Calculations on monoclinic Sn5GeSi4C2 (space group #8) (+2% biaxial strain in the (001) plane, other dimensions held) with HSEsol yield an energy relative to the unstrained cell of 11.28 meV/atom and a mean in-plane stress, positive in tension of 4.065 GPa.
Calculations on tetragonal HfGeSe4 (space group #88) (+2.4% uniaxial strain along [100]) with SevenNet-0 (machine-learned potential) yield an energy relative to the unstrained cell of 2.553 meV/atom and a uniaxial stress, positive in tension of 1.506 GPa.
With SevenNet-l3i5 (machine-learned potential), we obtain for Mn2CoGa (space group F-43m) (+2.4% biaxial strain in the (111) plane, other dimensions held) an energy relative to the unstrained cell of 7.759 meV/atom and a mean in-plane stress, positive in tension of 4.088 GPa.
With PBEsol, we obtain for rhombohedral Li3AgCl4 (space group #160) (+2% biaxial strain in the (0001) plane) an energy relative to the unstrained cell of 1.798 meV/atom and a mean in-plane stress, positive in tension of 0.666 GPa.
With r²SCAN, we obtain for monoclinic Ga3Al2As3P2 (space group #8) (+1.5% shear strain between [001] and [010]) an energy relative to the unstrained cell of 0.968 meV/atom and a shear stress of 0.949 GPa.
With CHGNet 0.3.0 (machine-learned potential), we obtain for La4AlGa3 (space group Cm) (-2% biaxial strain in the (001) plane) (remark: doubtful: it relaxed to a cell whose proportions differ from the given one's by over 8%) an energy relative to the unstrained cell of 2.928 meV/atom and a mean in-plane stress, positive in tension of -0.820 GPa.
Calculations on B4PAsSb2 (space group R3m) (+1% uniaxial strain along [11-20], other dimensions held) with LDA yield an energy relative to the unstrained cell of 1.241 meV/atom and a uniaxial stress, positive in tension of 2.688 GPa.
With PBEsol, we obtain for B3 beryllium selenide (+3% shear strain between [001] and [110]) an energy relative to the unstrained cell of 3.170 meV/atom and a shear stress of 1.992 GPa.